Simulation summary

amorphous Ta70Ti30 oxide by r2SCAN+rVV10 (remark: a learned potential made the glass) → harmonic heat capacity (100 K) 0.141 J/(g K), harmonic heat capacity (150 K) 0.212 J/(g K), harmonic heat capacity (200 K) 0.268 J/(g K), harmonic heat capacity (250 K) 0.311 J/(g K), harmonic heat capacity (300 K) 0.343 J/(g K), harmonic heat capacity (400 K) 0.385 J/(g K)
a-As19Te13Se37S31 (at.%) by r2SCAN+rVV10 (remark: a learned potential made the glass) → harmonic heat capacity (100 K) 0.237 J/(g K), harmonic heat capacity (150 K) 0.284 J/(g K), harmonic heat capacity (200 K) 0.310 J/(g K), harmonic heat capacity (250 K) 0.324 J/(g K), harmonic heat capacity (300 K) 0.333 J/(g K), harmonic heat capacity (400 K) 0.343 J/(g K)
amorphous Fe64Si19Zr17 by DFT (r2SCAN) (remark: a learned potential made the glass) → harmonic heat capacity (100 K) 0.231 J/(g K), harmonic heat capacity (150 K) 0.315 J/(g K), harmonic heat capacity (200 K) 0.360 J/(g K), harmonic heat capacity (250 K) 0.386 J/(g K), harmonic heat capacity (300 K) 0.401 J/(g K), harmonic heat capacity (400 K) 0.418 J/(g K)
amorphous As17Sb13Se70 by r2SCAN+rVV10 (remark: a learned potential made the glass) → harmonic heat capacity (100 K) 0.218 J/(g K), harmonic heat capacity (150 K) 0.254 J/(g K), harmonic heat capacity (200 K) 0.271 J/(g K), harmonic heat capacity (250 K) 0.280 J/(g K), harmonic heat capacity (300 K) 0.285 J/(g K), harmonic heat capacity (400 K) 0.290 J/(g K)
a-In8Se61S31 (at.%) by r2SCAN+rVV10 (remark: a learned potential made the glass) → harmonic heat capacity (500 K) 0.361 J/(g K), harmonic heat capacity (600 K) 0.364 J/(g K)
a-B45Si39H16 (ρ = 1.946 g/cm³) by r2SCAN+rVV10 (remark: a learned potential made the glass) → harmonic heat capacity (500 K) 1.20 J/(g K), harmonic heat capacity (600 K) 1.28 J/(g K)
a-C63B32H5 (ρ = 2.732 g/cm³) by r2SCAN+rVV10 (remark: a learned potential made the glass; the glass is under strong stress) → harmonic heat capacity (500 K) 1.43 J/(g K), harmonic heat capacity (600 K) 1.61 J/(g K)
amorphous Fe63B14Co13Ti10 by DFT (r2SCAN) (remark: a learned potential made the glass) → harmonic heat capacity (500 K) 0.480 J/(g K), harmonic heat capacity (600 K) 0.487 J/(g K)
a-(PbO)0.224(Al2O3)0.088(La2O3)0.088(TeO2)0.6 by r2SCAN+rVV10 (remark: a learned potential made the glass) → harmonic heat capacity (500 K) 0.385 J/(g K), harmonic heat capacity (600 K) 0.396 J/(g K)
a-(ZrO2)0.5(SiO2)0.337(Y2O3)0.163 by r2SCAN+rVV10 (remark: a learned potential made the glass) → harmonic heat capacity (500 K) 0.605 J/(g K), harmonic heat capacity (600 K) 0.629 J/(g K)
a-(TiO2)0.675(Nb2O5)0.232(Ta2O5)0.093 by r2SCAN+rVV10 (remark: a learned potential made the glass) → harmonic heat capacity (500 K) 0.602 J/(g K), harmonic heat capacity (600 K) 0.625 J/(g K)
amorphous Sn47Zn40In13 oxide by r2SCAN+rVV10 (remark: a learned potential made the glass) → harmonic heat capacity (500 K) 0.470 J/(g K), harmonic heat capacity (600 K) 0.485 J/(g K)
a-(HfO2)0.414(TiO2)0.402(Sc2O3)0.183 by r2SCAN+rVV10 (remark: a learned potential made the glass) → harmonic heat capacity (100 K) 0.163 J/(g K), harmonic heat capacity (150 K) 0.259 J/(g K), harmonic heat capacity (200 K) 0.335 J/(g K), harmonic heat capacity (250 K) 0.392 J/(g K), harmonic heat capacity (300 K) 0.434 J/(g K), harmonic heat capacity (400 K) 0.487 J/(g K)
a-(Al2O3)0.75(P2O5)0.25 by r2SCAN+rVV10 (remark: a learned potential made the glass) → harmonic heat capacity (500 K) 0.989 J/(g K), harmonic heat capacity (600 K) 1.05 J/(g K)
Fe62Si10B28 metallic glass (at.%) by DFT (r2SCAN) (remark: a learned potential made the glass) → harmonic heat capacity (100 K) 0.229 J/(g K), harmonic heat capacity (150 K) 0.345 J/(g K), harmonic heat capacity (200 K) 0.421 J/(g K), harmonic heat capacity (250 K) 0.472 J/(g K), harmonic heat capacity (300 K) 0.507 J/(g K), harmonic heat capacity (400 K) 0.548 J/(g K)
a-(SiO2)0.663(MgO)0.301(Al2O3)0.036 by r2SCAN+rVV10 (remark: a learned potential made the glass) → harmonic heat capacity (100 K) 0.270 J/(g K), harmonic heat capacity (150 K) 0.436 J/(g K), harmonic heat capacity (200 K) 0.573 J/(g K), harmonic heat capacity (250 K) 0.686 J/(g K), harmonic heat capacity (300 K) 0.778 J/(g K), harmonic heat capacity (400 K) 0.913 J/(g K)
a-C81H19 (ρ = 2.206 g/cm³) by r2SCAN+rVV10 (remark: a learned potential made the glass) → harmonic heat capacity (500 K) 1.40 J/(g K), harmonic heat capacity (600 K) 1.60 J/(g K)
Fe70Co20B10 metallic glass by DFT (r2SCAN) (remark: a learned potential made the glass; some cells are partly ordered) → harmonic heat capacity (100 K) 0.239 J/(g K), harmonic heat capacity (150 K) 0.331 J/(g K), harmonic heat capacity (200 K) 0.381 J/(g K), harmonic heat capacity (250 K) 0.411 J/(g K), harmonic heat capacity (300 K) 0.429 J/(g K), harmonic heat capacity (400 K) 0.450 J/(g K)
a-As43Te32Se25 (at.%) by r2SCAN+rVV10 (remark: a learned potential made the glass) → harmonic heat capacity (500 K) 0.265 J/(g K), harmonic heat capacity (600 K) 0.266 J/(g K)
a-Si38As29Se33 (at.%) by r2SCAN+rVV10 (remark: a learned potential made the glass) → harmonic heat capacity (500 K) 0.407 J/(g K), harmonic heat capacity (600 K) 0.413 J/(g K)
a-Sb49Te32S19 (at.%) by r2SCAN+rVV10 (remark: a learned potential made the glass) → harmonic heat capacity (100 K) 0.182 J/(g K), harmonic heat capacity (150 K) 0.206 J/(g K), harmonic heat capacity (200 K) 0.217 J/(g K), harmonic heat capacity (250 K) 0.223 J/(g K), harmonic heat capacity (300 K) 0.226 J/(g K), harmonic heat capacity (400 K) 0.229 J/(g K)
a-(SnO2)0.76(MgO)0.24 by r2SCAN+rVV10 (remark: a learned potential made the glass) → harmonic heat capacity (100 K) 0.164 J/(g K), harmonic heat capacity (150 K) 0.253 J/(g K), harmonic heat capacity (200 K) 0.324 J/(g K), harmonic heat capacity (250 K) 0.377 J/(g K), harmonic heat capacity (300 K) 0.416 J/(g K), harmonic heat capacity (400 K) 0.465 J/(g K)
a-Si86C14 (ρ = 2.503 g/cm³) by r2SCAN+rVV10 (remark: a learned potential made the glass) → harmonic heat capacity (500 K) 0.863 J/(g K), harmonic heat capacity (600 K) 0.892 J/(g K)
a-HfO2–SiO2–ZrO2 (59 mol% HfO2, 30 mol% SiO2, 11 mol% ZrO2) by r2SCAN+rVV10 (remark: a learned potential made the glass) → harmonic heat capacity (100 K) 0.137 J/(g K), harmonic heat capacity (150 K) 0.207 J/(g K), harmonic heat capacity (200 K) 0.262 J/(g K), harmonic heat capacity (250 K) 0.306 J/(g K), harmonic heat capacity (300 K) 0.339 J/(g K), harmonic heat capacity (400 K) 0.384 J/(g K)
a-(HfO2)0.585(WO3)0.39(La2O3)0.026 by r2SCAN+rVV10 (remark: a learned potential made the glass) → harmonic heat capacity (500 K) 0.340 J/(g K), harmonic heat capacity (600 K) 0.353 J/(g K)
amorphous Hf83Si17 oxide by r2SCAN+rVV10 (remark: a learned potential made the glass) → harmonic heat capacity (100 K) 0.122 J/(g K), harmonic heat capacity (150 K) 0.182 J/(g K), harmonic heat capacity (200 K) 0.230 J/(g K), harmonic heat capacity (250 K) 0.267 J/(g K), harmonic heat capacity (300 K) 0.294 J/(g K), harmonic heat capacity (400 K) 0.331 J/(g K)
Ta63Zr37 metallic glass (at.%) by DFT (r2SCAN) (remark: a learned potential made the glass; some cells are partly ordered) → harmonic heat capacity (500 K) 0.167 J/(g K), harmonic heat capacity (600 K) 0.167 J/(g K)
a-Ga7Te78Se15 (at.%) by r2SCAN+rVV10 (remark: a learned potential made the glass) → harmonic heat capacity (500 K) 0.212 J/(g K), harmonic heat capacity (600 K) 0.213 J/(g K)
a-As38Se62 (at.%) by r2SCAN+rVV10 (remark: a learned potential made the glass) → harmonic heat capacity (500 K) 0.316 J/(g K), harmonic heat capacity (600 K) 0.318 J/(g K)
a-Si77H23 (ρ = 2.113 g/cm³) by r2SCAN+rVV10 (remark: a learned potential made the glass) → harmonic heat capacity (500 K) 0.952 J/(g K), harmonic heat capacity (600 K) 0.990 J/(g K)
a-(Al2O3)0.481(PbO)0.37(SiO2)0.148 by r2SCAN+rVV10 (remark: a learned potential made the glass) → harmonic heat capacity (100 K) 0.177 J/(g K), harmonic heat capacity (150 K) 0.262 J/(g K), harmonic heat capacity (200 K) 0.333 J/(g K), harmonic heat capacity (250 K) 0.391 J/(g K), harmonic heat capacity (300 K) 0.437 J/(g K), harmonic heat capacity (400 K) 0.501 J/(g K)
a-(SnO2)0.456(ZnO)0.433(Ga2O3)0.111 by r2SCAN+rVV10 (remark: a learned potential made the glass) → harmonic heat capacity (100 K) 0.187 J/(g K), harmonic heat capacity (150 K) 0.274 J/(g K), harmonic heat capacity (200 K) 0.341 J/(g K), harmonic heat capacity (250 K) 0.391 J/(g K), harmonic heat capacity (300 K) 0.428 J/(g K), harmonic heat capacity (400 K) 0.474 J/(g K)